Calculated properties

Within r2SCAN, ZrCdGa2 (P4/mmm) (at 1.5 GPa) (remark: without LO-TO splitting) is found to have an ω<sub>max</sub>(Γ) of 219 1/cm.
LiYS<sub>2</sub> (#141) (-0.8% biaxial strain in the (001) plane) was studied in PBEsol, where its mean atomic volume equals 19.6 Å³ per atom.
Within PBEsol, SrNb2O6 (C2/m) (remark: doubtful) is found to have an orientationally averaged effective hole mass (harmonic average) of 1.254 m_0.
VRu<sub>2</sub>Hg (#225) (at 10 GPa) was studied in r2SCAN, where its unit cell dimension a equals 6.124 angstrom, its mass per unit volume equals 13.12 g/cc, its average nearest-neighbor distance equals 2.652 angstrom and its mean Hg-site bond distance (CN = 8) equals 2.652 angstrom.